First-principles data

compound  symmetry  measured  theory  result
Ag2Se2O7  P-1, No. 2  -  r2SCAN  elastic tensor component C44 15.1 GPa; elastic tensor component C55 9.9 GPa; elastic tensor component C66 9.5 GPa; elastic tensor component C14 2.6 GPa; elastic tensor component C15 -4.0 GPa; elastic tensor component C16 -6.2 GPa
CrMnInC  P-3m1, No. 164  -  r2SCAN  net spin moment 0.0 μ_B/atom
rubidium dititanate  C2/m, No. 12  -  r2SCAN shifted to the HSE06 gap  direct-transition absorption onset at α = 1 × 10⁴ cm⁻¹ 5.18 eV; calculated absorption onset energy minus bandgap 0.03 eV; direct-transition absorption onset at α = 10 × 10⁴ cm⁻¹ 5.47 eV; α_dir(589 nm) 0.00 per μm; η_max of an ideal 0.5 μm thick solar cell (direct transitions only) 0.0 %
Dy2O2S  P-3m1  density = 7.88 g/cm³ (X-ray)  r2SCAN  G 72.7 GPa; Young's modulus E 184 GPa; Poisson's ratio 0.27; mass per unit volume 7.91 g/cc; bulk modulus B 132 GPa; universal elastic anisotropy (A_U) 0.11